Calculated properties

Compound & Space group & Case & Functional & Remark & Result \\
\hline
ZrNb₂MoN₄(112̄0) slab & P3m1, No. 156 & 4.5 Å film & DFT-LDA & doubtful: it includes the strain energy of another functional's geometry & γ_surf 2.7 J/m^2 \\
LaPdGeP(100) slab & P4/nmm, No. 129 & 10.4 Å film & r²SCAN & - & mean NN distance 2.496 Å; slab thickness d between the centres of the outermost atoms 8.852 Å; minimum distance between any two atoms 2.277 Å \\